Computed values

formula, symmetry, functional, result
C₄H₈ClLiO₂, #19, r²SCAN+rVV10, average on-site force constant of Li 65 N/m; average on-site force constant of H 229 N/m; average on-site force constant of C 820 N/m; average on-site force constant of O 446 N/m; average on-site force constant of Cl 45 N/m
NiAs-type RhTe, -, DFT (r2SCAN), average on-site force constant of Rh 92 N/m; average on-site force constant of Te 130 N/m
Hg₄BeSe₅, #82, r²SCAN+rVV10, average on-site force constant of Hg 68 N/m; average on-site force constant of Be 103 N/m; average on-site force constant of Se 120 N/m
Rb₂MnCl₄, #139, r²SCAN+U+rVV10, average on-site force constant of Rb 26 N/m; average on-site force constant of Mn 92 N/m; average on-site force constant of Cl 51 N/m
alpha-Fe₂O₃, -, r²SCAN+U, average on-site force constant of Fe 244 N/m; average on-site force constant of O 200 N/m
cubic In₂O₃, -, DFT (r2SCAN), average on-site force constant of In 260 N/m; average on-site force constant of O 187 N/m
Ni₂VO₃(PO₄), #8, r²SCAN+U, average on-site force constant of Ni 155 N/m; average on-site force constant of V 721 N/m; average on-site force constant of P 957 N/m; average on-site force constant of O 307 N/m
orthorhombic GeS, Pnma, r²SCAN+rVV10, average on-site force constant of Ge 103 N/m; average on-site force constant of S 111 N/m
KCu(CO3)F, Pmc21, DFT (r2SCAN), average on-site force constant of K 52 N/m; average on-site force constant of Cu 219 N/m; average on-site force constant of C 886 N/m; average on-site force constant of O 406 N/m; average on-site force constant of F 78 N/m
BaMnS₂, #63, r²SCAN+rVV10, average on-site force constant of Ba 70 N/m; average on-site force constant of Mn 122 N/m; average on-site force constant of S 103 N/m
Y₄CoCr₃O₁₂, #2, r²SCAN+U, average on-site force constant of Y 224 N/m; average on-site force constant of Co 399 N/m; average on-site force constant of Cr 379 N/m; average on-site force constant of O 208 N/m
Sr₈RhSi₂O₁₄, #5, DFT (r2SCAN), average on-site force constant of Sr 122 N/m; average on-site force constant of Rh 510 N/m; average on-site force constant of Si 750 N/m; average on-site force constant of O 207 N/m
Ho(CH3ON)2(HCO2)3, C2, DFT (r2SCAN), average on-site force constant of N 903 N/m; average on-site force constant of H 240 N/m; average on-site force constant of Ho 238 N/m; average on-site force constant of C 941 N/m; average on-site force constant of O 429 N/m
C10H20CaN2O8S2, P-1, r²SCAN+rVV10, average on-site force constant of Ca 139 N/m; average on-site force constant of C 829 N/m; average on-site force constant of O 385 N/m; average on-site force constant of N 826 N/m; average on-site force constant of H 230 N/m; average on-site force constant of S 1198 N/m
YBO₃, #2, DFT (r2SCAN), average on-site force constant of Y 229 N/m; average on-site force constant of B 629 N/m; average on-site force constant of O 322 N/m
ZnVO₃, #63, r²SCAN+U, average on-site force constant of Zn 160 N/m; average on-site force constant of V 586 N/m; average on-site force constant of O 237 N/m